CsSeTe2 [P-1] by r²SCAN+rVV10 -> shortest Te–Se distance 2.55 Å, distance between nearest tellurium atoms 2.84 Å, shortest Cs–Se distance 3.66 Å